Simulation summary

tetragonal Rb<sub>2</sub>TeO<sub>2</sub>F<sub>4</sub> (I4/m, no. 87), -2.25% strain applied along the [100] axis; GGA-PBEsol; optical transition energy (median): 11.02 eV; strain energy E<sub>s</sub>: 0.717 meV per atom; uniaxial normal stress (compression negative): -0.386 GPa
ZnGa2S2TeSe (P1); HSE06+BSE; optical transition energy (median): 5.105 eV
trigonal Al<sub>5</sub>InAs<sub>4</sub>P<sub>2</sub> (P3m1, no. 156), external pressure of 6 GPa; HSE06+BSE; optical transition energy (median): 4.703 eV
cubic BiInRb<sub>2</sub>I<sub>6</sub> (Fm-3m, no. 225); GGA-PBEsol; optical transition energy (median): 1.732 eV
In2CuAgTe4 (I-42m, tetragonal); r²SCAN; optical transition energy (median): 3.158 eV
orthorhombic SnGe<sub>3</sub>Se<sub>3</sub>Te (Amm2, no. 38), +2% biaxial strain parallel to (100); r²SCAN; optical transition energy (median): 1.950 eV; strain energy E<sub>s</sub>: 4.920 meV per atom; avg. in-plane stress (+ = tension): 1.612 GPa
hexagonal SnHgSeTe (P6<sub>3</sub>mc, no. 186); DFT-LDA; optical transition energy (median): 2.667 eV
trigonal H<sub>8</sub>TiN<sub>2</sub>F<sub>6</sub> (P-3m1, no. 164), external pressure of 3 GPa; r2SCAN+D3(BJ); optical transition energy (median): 12.52 eV
Al2SiO5 (Pnnm), at 16 GPa; mBEEF; optical transition energy (median): 14.95 eV
triclinic Sc<sub>2</sub>Y<sub>5</sub>LaO<sub>12</sub> (P1, no. 1); r²SCAN; optical transition energy (median): 9.137 eV
cinnabar mercury(II) telluride, -3.6% strain applied along the [0001] axis; GGA-PBEsol; optical transition energy (median): 2.192 eV; strain energy E<sub>s</sub>: 4.293 meV per atom; uniaxial normal stress (compression negative): -1.229 GPa
rhombohedral Sn<sub>2</sub>O<sub>3</sub>H<sub>2</sub> (R-3, no. 148); r2SCAN+D3(BJ); optical transition energy (median): 7.660 eV